Simulation summary

| Crystal | Symmetry | System | Functional | Remark | Result | experimental value |
|---|---|---|---|---|---|---|
| La2YCuO6 | P2/m, No. 10 | - | r2SCAN | - | harmonic mean of the directional hole effective masses 2.309 m₀; highest Γ-point phonon frequency of the simulation cell 639.8 cm-1 | - |
| Cd4ZnHgSe6 | Cm | - | SG4 | doubtful: it includes the strain energy of another functional's geometry | enthalpy of formation -0.47 eV/atom | - |
| half-Heusler TiPtGe | - | +3% biaxial strain parallel to (110) | r2SCAN | - | E_strain 25.61 meV per atom; mean biaxial stress (tension positive) 7.550 GPa | - |
| V5Mo3 | Pmm2, No. 25 | - | PET-OMat-S (machine-learned potential) | without LO-TO splitting | highest-frequency Γ mode without LO–TO splitting 300 cm-1 | - |
| ordered Rb0.5Na0.5ZnSb | P-3m1, No. 164 | - | LDA (VWN) | - | calculated minimum direct energy gap 0.359 eV | - |
| ordered Hg0.75Mg0.25Se | R3m, No. 160 | - | PET-OMat-S (machine-learned potential) | - | elastic stiffness constant C44 12.81 GPa; Voigt-Reuss-Hill Poisson ratio ν_VRH 0.341; v_L (polycrystal) 3.070 km s⁻¹; S-wave velocity of the polycrystalline material 1.507 km s⁻¹; Debye temperature from elastic constants 162.5 K | - |
| ScTiZn | P4/nmm | - | PET-OMAD-S (machine-learned potential) | - | K_0 81 GPa | - |
| HfVN2 | P-6, No. 174 | - | vdW-DF2 | - | density of electronic states g(E) within roughly 0.4 eV on either side of the Fermi level 0.720 states/eV per atom | - |
| ordered GaP0.25As0.25Sb0.5 | Pmm2, No. 25 | uniaxial [010] strain of +1.5% | HSE06 | - | longest As bond length in the first coordination shell 2.535 Å; ⟨ε_⊥⟩ -0.325 % | - |
| WHfNbO6 | P1, No. 1 | - | PBEsol+DMFT | - | maximum long-time d-shell magnetic moment in the paramagnetic phase 0.296 μ_B; instantaneous d-shell moment (maximum over sites) 1.458 μ_B; effective mass enhancement 1.178 | - |
| NbSbP2O10 | P4mm | -1.6% biaxial strain in the (001) plane | r2SCAN | - | E_strain 7.689 meV per atom; mean biaxial stress (tension positive) -6.717 GPa | - |
| CrB-type VB | - | - | r2SCAN | - | enthalpy of formation -0.91 eV/atom | formation enthalpy -138.49 kJ/mol, or -0.71768 eV/atom (298 K) |